C$_{12}$H$_{21}$CuN$_{2}$Si [P-1] / r2SCAN+rVV10 / electron density of states mass 4.7 m_e / effective density of conduction states at 300 K 2.6e+20 per cm³ / distance to the next conduction band 0.08 eV / hole mass 35 m_e / hole density of states mass 15 m_e / effective density of valence states at 300 K 1.4e+21 per cm³